Calculated properties

compound & symmetry & case & experimental value & theory & result \\
\hline
WVS4 & P-6m2 & - & - & PBE & DOS near E_F (about ±0.4 eV) 0.295 states/eV per atom; spin polarisation of the electronic states near the Fermi level -19.52 %; maximum local spin moment 0.656 μ_B \\
SiGe & Ama2 & (100) surface, 9.8 Å film, hydrogen-capped & Si0.5Ge0.5 (alloy, amorphous): optical gap 1.43 eV (film, hydrogenated a-Si,Ge:H, about 50 at.% Ge, magnetron sputtered, Tauc plot) & HSE06@PBE & calculated energy band gap 1.60 eV \\
ordered PbS0.5Se0.5 & P3m1 & Se_S (q = 0), cell size N_atoms = 36 & - & PBEsol & average outward displacement of the defect's nearest neighbors 0.075 Å; maximum host-atom displacement Δr_max 0.092 Å \\
CaCu5 & P6/mmm & Ta_Ca, Ta doping level: 25% & - & r2SCAN & DOS near E_F (about ±0.4 eV) 0.487 states/eV per atom \\